crystal; case; functional; shortest bond from adsorbate C to surface Ga [Å]; largest change in d(Co–C) from the free to the adsorbed molecule [Å]; largest change in carbon-carbon bond length on adsorption [Å]
CoCp2 adsorbed on bare GaAs(110); adsorbed as the whole molecule, 0.74 per square nanometre; r2SCAN+rVV10; 2.31; 0.089; 0.038